Simulation summary

missing O atom with Se added, near the boundary of amorphous Al2O3 on amorphous InGaZnO4, z = 0.2 Å into amorphous InGaZnO4, with z = 0 at interface 1 by DFT (r2SCAN) (remark: one site in one model; a lower structure may be missing; its depth differs with its charge; not checked against measurements) -> energy gain on capture of a free Se atom (positive if bound) without change of the charge state +2 1.60 eV